* monoclinic zirconium(IV) oxide in P2$_1$/c, point defect C$_\text{i}$: G0W0 from r2SCAN + r2SCAN relaxation energies (remark: a lower state may be missing; an unsure finite-size correction; the host's gap may be too narrow; not converged with the cell's size; not checked against measurements) E(2+/4+) - E$_{VBM}$ 2.22 eV
* EtCpH adsorbed on Al/Ni-terminated NiAl(110), EtCpH: 1-ethylcyclopentadiene: r2SCAN+rVV10//rev-vdW-DF2 (remark: the same calculation in rev-vdW-DF2 missed its lab check) adsorption energy (negative values indicate binding) -0.92 eV, formation energy relative to CH$_4$(g) and H$_2$(g) 7.10 eV
* H2O adsorbed on bare GaAs(110), coverage 0.74 per nm², intact: ωB97M-V//r2SCAN+rVV10 (remark: the same calculation in r2SCAN+rVV10 missed its lab check) E$_{ads}$ (negative for stable adsorption) -0.93 eV
* InGaZnO$_4$ in a low-density amorphous state at 5.24 g/cm³, In atom (neighbours O at 2.08, 2.09, 2.10, 2.16 and 2.34 Å; nearest metal Ga at 2.99 Å; 2.96 Å from the defect) at an O vacancy holding two H (charge +1; as two H on metals; the missing O was bonded to 2 Ga and 2 Zn; nearest metals Ga at 1.8 Å, Zn at 2.1 Å, Ga at 2.7 Å, Zn at 3.0 Å and Zn at 3.6 Å): LAK on r2SCAN geometries (remark: a learned potential made the glass; the structure isn't a minimum in HSE06; this form is never the stable one in HSE06) s-like net spin within the atom's PAW radius -0.002 electrons, p-orbital spin population in the atom's PAW sphere -0.002 electrons, on-site d spin population (PAW sphere) 0.000 electrons
* SiHCl3 adsorbed on bare β-Ga2O3(010), coverage 0.73 per nm², intact: HSE06-D3//r2SCAN+rVV10 (remark: not checked against measurements; the surface is metastable, as it has a lower form; at best metastable, as a reacted form is lower in r2SCAN+rVV10) E$_{ads}$ (negative for stable adsorption) -2.20 eV
* the gas-phase dissociative electron attachment e⁻ + AlMe(SiMe3) → AlMe + SiMe3⁻: B2GP-PLYP-D3(BJ)//ωB97X-D3(BJ) (remark: not checked against measurements) 0 K thermochemical threshold energy 0.66 eV
* gaseous Mo(CO)4(PF3), name: tetracarbonyl(trifluorophosphine)molybdenum: binary-encounter-Bethe (BEB) theory on Hartree-Fock orbitals with an ωB97M-V threshold (remark: not checked against measurements; Hartree-Fock's electronic state may differ from DFT's) rate coefficient for ionization by electron impact (Maxwell–Boltzmann distribution, k_BT_e = 2 eV) 6.2e-16 m³/s, rate coefficient for ionization by electron impact (Maxwell–Boltzmann distribution, k_BT_e = 3 eV) 3.9e-15 m³/s, rate coefficient for ionization by electron impact (Maxwell–Boltzmann distribution, k_BT_e = 5 eV) 2.2e-14 m³/s, rate coefficient for ionization by electron impact (Maxwell–Boltzmann distribution, k_BT_e = 10 eV) 1.1e-13 m³/s
* scandium-doped wurtzite GaN (50% of cation sites), (0001) film, in-plane biaxial strain -1%, a single quasi-random Ga$_{24}$Sc$_{24}$N$_{48}$ configuration: DFT (LDA) (remark: the same calculation in r2SCAN+rVV10 missed its lab check) ε$_∞$ perpendicular to c 6.32, high-frequency relative permittivity ε$_∞$ along c 6.61
* the reaction Mo((CH3)3CN)2(N(CH3)2)2* → Mo((CH3)3CN)2(CH3NCH2)(N(CH3)2)* + H* on Mo(110) precovered with 1.7 N(CH3)2 per nm², 1.75 nm² cell: harmonic transition-state theory on optB88-vdW//rev-vdW-DF2 (remark: the same calculation in rev-vdW-DF2 missed its lab check on clean surfaces' barriers; may be too fast, as any rise to the separated fragments isn't counted) 200 °C forward rate constant, log10(k/s⁻¹) 7.2, 300 °C forward rate constant, log10(k/s⁻¹) 8.2, 400 °C forward rate constant, log10(k/s⁻¹) 8.9, log₁₀ of the reaction probability per gas-surface collision at 300 °C, without blocking by the layer 0.0
* periodic (001) heterostructure of alternating SrTiO$_3$ and BaTiO$_3$ perovskite layers, 3 and 1 cation planes in turn, stress-free, space group Pc, pseudocubic axes a ≤ b: DFT-PBEsol (remark: not checked against measurements) lattice constant a 3.916 angstrom, b-axis length 3.916 angstrom, unit cell parameter c 3.920 angstrom, V$_f$.u. 60.11 Å^3, average bond angle at the anions bridging octahedra 173.4 degrees, greatest deviation of any interaxial angle from 90° 0.1 degrees
* lanthanum-doped wurtzite AlN (4.17% of cation sites), stress-free, single Al$_{46}$La$_2$N$_{48}$ special quasirandom structure, collective polarization reversal through the hexagonal-BN-like intermediate: DFT-PBEsol (remark: not checked against measurements) polarisation switching barrier 224.5 meV per formula unit, reaction energy of polarization switching, E$_{final}$ − E$_{initial}$, without dopant rearrangement 0.0 meV per formula unit, P$_{sp}$ (half the switching charge along c) 130.5 μC/cm2
* H$_2$F$_3$⁻-induced splitting of the Si–N bond of the water-solvated silicon nitride cluster SiF$_3$-N(SiH$_3$)$_2$, with 3 extra explicit water molecules and 1 M etchant, via an associative route: r2SCAN-D4/SMD//B3LYP-D4 (remark: this method missed its lab check; the change with temperature is unreliable; ωB97M-V's Si-N barriers are far below those from measured etch rates) log10 k (Eyring, per bond, k in s⁻¹, 80 °C, 1 M etchant) 7.2
* Ni3N in P6322, r2SCAN structure: HSE06 + Boltzmann transport with a constant relaxation time (remark: the same calculation in r2SCAN missed its lab check on Hall coefficients for a constant mean free path; so anisotropic that a polycrystal's value can lie far from the mean) ordinary low-field Hall coefficient R$_H$ for B ∥ a at 295 K (negative for electrons) 1.04 ×10⁻¹⁰ m³/C, low-field ordinary Hall coeff. (295 K, B ∥ c, n-type negative) 5.00 ×10⁻¹⁰ m³/C, direction-averaged initial slope dρ_H/dB of the ordinary Hall resistivity at 295 K (negative if electron-like) 2.36 ×10⁻¹⁰ m³/C
* H_O (one H on an O site) in amorphous In-Ga-Zn oxide with In:Ga:Zn = 2:3:1, averaged over sites: r2SCAN + transition-state theory (remark: a learned potential made the glass; not checked against measurements; in r2SCAN it would probably ionise first at some sites) log10 rate constant (s⁻¹) at 100 °C for M–H → M′–H transfer over the lowest barrier, q = +1 -4.1, log10 rate constant (s⁻¹) at 250 °C for M–H → M′–H transfer over the lowest barrier, q = +1 0.8, log10 rate constant (s⁻¹) at 400 °C for M–H → M′–H transfer over the lowest barrier, q = +1 3.5
* gaseous RuH2(PF3)3: ωB97X-D3(BJ) molecular dipole moment 1.02 D
* amorphous InGaZnO_x (In/Ga/Zn molar ratio 1/4/1), O atom (bonded to 2 In and 2 Ga; to 1 In and 2 Ga without the defect; 3.28 Å from the defect) at an O vacancy holding one H (charge -1; as H on metal; the missing O was bonded to 3 Ga; nearest metals Ga at 1.8 Å, Ga at 2.0 Å, Ga at 2.3 Å, In at 2.8 Å and Ga at 2.9 Å): DFT (r2SCAN) (remark: such values missed their lab check; a learned potential made the glass; metals trap two of the electrons, and in HSE06 such forms are almost never as stable as charge +1; includes a lasting rearrangement of the glass) C_Q(¹⁷O) 4.23 MHz, asymmetry η$_Q$ of the quadrupole coupling tensor 0.48
* a-HfO$_2$ slab with 6.7 surface OH per nm², reaction HfCl4 → HfCl3* + Cl* at a full inhibitor layer of trimethoxy(propyl)silane (bound by Si(nPr)(OMe)3 + H* → SiC5H13O2* + CH4O; 2.5 per nm²), less one molecule per cell,, slab cell with a surface area of 1.19 nm²: ωB97M-V//r2SCAN+rVV10 (remark: not checked against measurements; from a constrained structure, not a true saddle; one patch of a glass that a learned potential made) apparent barrier (transition state vs. separated reactants) -1.30 eV, activation barrier from the adsorbed state 0.56 eV, change in transition-state energy due to the inhibitor (inhibited − uninhibited, most favorable site on each) 1.25 eV
* OH(a) → H(a) + O(a) on the (111) face of iridium precovered with oxygen at 9.7 atoms/nm², lateral cell area: 1.03 nm²: r2SCAN+rVV10//rev-vdW-DF2 (remark: the same calculation in rev-vdW-DF2 missed its lab check on clean surfaces' barriers; the layer rearranges into a higher form than its reference, and a lower one may exist; the barrier may be too high, as the path starts above the reactants' lowest state; the search may have missed a lower arrangement of the layer) intrinsic activation energy of the surface step, from the adsorbed reactant 1.77 eV, reverse E$_a$ relative to isolated adsorbed products 1.04 eV
* isolated slab with 6 metal-atom layers built from bulk ferroelectric Pca21 Hf$_{0.5}$Zr$_{0.5}$O$_2$ in the (001) orientation, HF coverage of 2 per 26 Å² on each side, polar axis along [001], Hf and Zr on alternating planes, faces identified by the as-cut polarization: one-shot HSE06 on r2SCAN+rVV10 orbitals and geometries (remark: not checked against measurements; the film left that phase as it relaxed, and what it became depends on the search; rough, as the bare film leaves this phase) E$_{ads}$ per HF on the clean slab (negative if exothermic) -2.067 eV
* Nb$_6$Zn$_7$ in R$\bar{3}$m, r2SCAN lattice parameters and atomic positions: DFT-PBEsol specific Sharvin conductance, (0001) plane 0.279 ×10¹⁵ S/m², specific Sharvin conductance, (10$\bar{1}$0) plane 0.234 ×10¹⁵ S/m², specific Sharvin conductance, (11$\bar{2}$0) plane 0.232 ×10¹⁵ S/m², specific Sharvin conductance, (10$\bar{1}$1) plane 0.239 ×10¹⁵ S/m²
* a-Al$_2$O$_3$ slab with 7.2 surface OH per nm², reaction O-H* + MoOCl4 → O-MoOCl3* + HCl at a full inhibitor layer of acetic acid (bound by AcOH + OH* → C2H3O2* + H2O; 5.4 per nm²), less one molecule per cell,, slab cell with a surface area of 1.11 nm²: r2SCAN+rVV10 (remark: not checked against measurements; a surface atom is drawn up, over an unknown barrier; an unconfirmed saddle; one patch of a glass that a learned potential made; the reference layer relaxed to a lower form; the slab has a lower form) apparent barrier (transition state vs. separated reactants) 0.75 eV, activation barrier from the adsorbed state 1.65 eV, change in transition-state energy due to the inhibitor (inhibited − uninhibited, most favorable site on each) 2.01 eV
* gaseous RuI2, name: ruthenium diiodide: ωB97X-D3(BJ) center–ligand internuclear distance R(Ru–I) 2.537 angstrom, angle subtended at Ru by two I atoms 180 degrees
* Cu(110) slab, initially bare, with H surface coverage of 8.4 atoms per square nanometre, A = 0.72 nm² per surface cell: RPBE//r2SCAN+rVV10 (remark: r2SCAN+rVV10 missed its lab check on level shifts) surface work function 4.80 eV, work function shift with respect to the unmodified surface 0.50 eV
* asymmetric 48.2° grain boundary (5 -7 1)/(-1 -1 1) (Σ15) in fluorite CoSi2: r2SCAN + Landauer transport (remark: this method missed its lab check on pure metals' clean boundaries) specific resistance 2.06 fΩ m², average probability that an electron coming from the (5 $\bar{7}$ 1) grain is reflected 62.0 %, average probability that an electron coming from the ($\bar{1}$ $\bar{1}$ 1) grain is reflected 63.3 %, area-normalised Landauer conductance, G/A 0.3037 ×10¹⁵ S/m²
* amorphous HfO$_2$/amorphous SiO$_2$ heterostructure, IF1: hybrid DFT (HSE06) (remark: one small model of the interface; this method missed its lab check) valence band maximum of amorphous HfO$_2$ relative to that of amorphous SiO$_2$ 0.84 eV, ΔE$_C$ = E$_C$(a-SiO$_2$) − E$_C$(a-HfO$_2$) 1.08 eV
* W–Ir pair (neutral atoms, isolated), lowest-energy state found, with respect to the isolated atoms: scalar-relativistic ωB97M-V (remark: not checked against measurements; lacks spin-orbit coupling, which matters here) E$_{int}$ at R = 1.1 Å 171.5 eV, E$_{int}$ at R = 1.2 Å 102.8 eV, E$_{int}$ at R = 1.3 Å 60.61 eV, E$_{int}$ at R = 1.4 Å 34.43 eV, E$_{int}$ at R = 1.5 Å 18.34 eV, E$_{int}$ at R = 1.6 Å 8.517 eV
* the gas-phase dissociative electron attachment e⁻ + SbH2(SH) → SbH2⁻ + SH: ωB97M-V//ωB97X-D3(BJ) (remark: not checked against measurements) 0 K thermochemical threshold energy 1.17 eV
* amorphous hydrogenated silicon carbonitride (a-SiCN:H) containing 39 at.% hydrogen (Si$_{36}$N$_{22}$C$_{28}$H$_{54}$ model), reaction Si-CH3 + HF → Si-F + CH4 of one molecule with one Si-CH3 bond, attack on Si bonded to 2 N and 2 C, cleaving one 1.85 Å bond to C that carries 3 H and 1 Si, at 108°, 110° and 114° to that bond, site chosen for low product energy: r2SCAN on r2SCAN+rVV10 geometries (remark: barely checked against measurements; the glass is a bond-switching model; probably about 0.2 eV too low, to judge by coupled cluster on molecules; the highest of 2 saddles) saddle-point energy (isolated molecule + pristine glass taken as zero) 1.85 eV, barrier to reaction from the molecule's energetically most favourable state beside the bond 1.84 eV
* regular O atom near the a-HfO$_2$/a-In$_3$GaZn$_2$O$_8$ interface, 1.2 Å into the amorphous HfO2 from interface 2, total charge +1, reaction: O-H → H on another O, sought towards the channel's middle: hybrid DFT (HSE06) (remark: one path at one site in one model; not checked against measurements) barrier for the forward reaction 0.30 eV, E$_a$,rev 0.07 eV, reaction energy (negative = exothermic) 0.23 eV
* layered hexagonal (held flat) AlN with Sc on 8.33% of the cation sites, clamped to the wurtzite phase's (0001) plane at -2% biaxial strain, one quasi-random Al44Sc4N48 cell: DFT-PBEsol (remark: not checked against measurements) energy relative to the wz film 504.6 meV per formula unit
* amorphous InGaZnO_x (In/Ga/Zn molar ratio 2/1/1), In atom (with a share of the trapped electrons; neighbours O at 2.12, 2.12, 2.13 and 2.58 Å; nearest metal In at 2.73 Å; 4.97 Å from the defect) at interstitial H (charge -1; as a hydroxyl; nearest metals In at 2.7 Å, In at 2.8 Å, In at 2.9 Å, Ga at 2.9 Å and Ga at 2.9 Å): LAK on r2SCAN geometries (remark: such values missed their lab check, which had only other elements; a learned potential made the glass; metals trap two of the electrons, and in HSE06 such forms are almost never as stable as charge +1; includes a lasting rearrangement of the glass) ¹¹⁵In C_Q -161 MHz, asymmetry η$_Q$ of the quadrupole coupling tensor 0.70
* Y substituting for Hf paired with an O vacancy at the 180° domain wall on (100) in polar orthorhombic (Pca2₁) Hf$_{0.5}$Zr$_{0.5}$O$_2$, with the tetragonal pattern reversed and the polar layers in register, cations ordered in planes that alternate along c, charge +1, defect at (0, 0, 0) and (-0.25, -0.25, -0.25) of the non-polar parent's cell, 3-fold O site, one defect per 51 Å² of wall, wall moving with oxygen crossing the cation plane: r2SCAN+rVV10 (remark: not checked against measurements) pristine-wall migration barrier for the same area of wall 0.112 eV